{"compound": "hcp Al", "space_group": "P63/mmc", "method": "HSEsol", "density of states within about 0.2 eV of the Fermi energy [states/eV per atom]": 0.358, "mean magnitude of the group velocity on the Fermi surface [10⁵ m/s]": 16.85}
{"compound": "Mn3Co4Ge", "space_group": "P4/mmm, no. 123", "method": "SOGGA", "density of states within about 0.2 eV of the Fermi energy [states/eV per atom]": 0.610, "spin polarisation near the Fermi level [%]": 90.28, "maximum spin magnetic moment on a single atom [μB]": 2.876}